First-principles data

[r2SCAN+rVV10] Fm-3m Pt(111) on P21/c La2SiO5(10-1): shortest nearest-neighbor distance across the interface = 2.08 Å, interfacial dipole = 1.72 eV
[r2SCAN+rVV10] SrGa4(112) (I4/mmm)/Li3NbO4(110) (I-43m) interface: shortest nearest-neighbor distance across the interface = 2.04 Å, interfacial dipole = 1.00 eV
[r2SCAN+rVV10] Nb2Se(001) (C2/m)/ZrO2(001) (P42/nmc) interface: shortest nearest-neighbor distance across the interface = 2.19 Å, interfacial dipole = -0.34 eV
[r2SCAN+rVV10] WN(10-10) (P-6m2)/AlInN2(010) (Pmc21) [wurtzite (10-10)] interface: shortest nearest-neighbor distance across the interface = 1.83 Å, interfacial dipole = 1.48 eV
[r2SCAN+rVV10] TaB2(10-12) (P6/mmm)/Sr3Ti2O7(001) (I4/mmm) interface: shortest nearest-neighbor distance across the interface = 1.92 Å, interfacial dipole = 2.80 eV
[r2SCAN+rVV10] NbN(100) (Fm-3m)/YPO4(110) (I41/amd) interface: shortest nearest-neighbor distance across the interface = 2.32 Å, interfacial dipole = -0.30 eV
[r2SCAN+rVV10] Ti3Al(10-10) (P63/mmc)/Pb2O3(10-2) (P21/c) interface: shortest nearest-neighbor distance across the interface = 1.79 Å, interfacial dipole = -0.80 eV
[r2SCAN+rVV10] PbCl2(100) (Pnma)/InSb(100) (F-43m) interface: shortest nearest-neighbor distance across the interface = 2.67 Å
[r2SCAN+rVV10] ScTe(10-10) (P63/mmc)/AlF3(0001) (R-3c) interface: shortest nearest-neighbor distance across the interface = 2.17 Å, interfacial dipole = -1.31 eV
[r2SCAN+rVV10] YPd3(110) (Pm-3m)/Gd2Ti2O7(110) (Fd-3m) interface: shortest nearest-neighbor distance across the interface = 2.14 Å, interfacial dipole = 0.64 eV
[r2SCAN+rVV10] Fm-3m Au(110) on F-43m InP(110): shortest nearest-neighbor distance across the interface = 2.34 Å, interfacial dipole = 0.41 eV
[r2SCAN+rVV10] YSi2(10-10) (P6/mmm)/CdSnP2(100) (I-42d) interface: shortest nearest-neighbor distance across the interface = 2.31 Å, interfacial dipole = 0.13 eV
[r2SCAN+rVV10] VNi3(112) (I4/mmm)/MgGeN2(100) (Pna21) interface: shortest nearest-neighbor distance across the interface = 1.86 Å, interfacial dipole = 1.42 eV
[r2SCAN+rVV10] Be(0001) (P63/mmc)/Te(10-10) (P3121) interface: shortest nearest-neighbor distance across the interface = 2.42 Å, interfacial dipole = 0.69 eV
[r2SCAN+rVV10] Hf2Si(101) (I4/mcm)/ZnP2(001) (P43212) interface: shortest nearest-neighbor distance across the interface = 2.37 Å, interfacial dipole = -0.88 eV
[r2SCAN+rVV10] CoPt(001) (P4/mmm)/NaRhO2(10-14) (R-3m) interface: shortest nearest-neighbor distance across the interface = 1.90 Å, interfacial dipole = 0.58 eV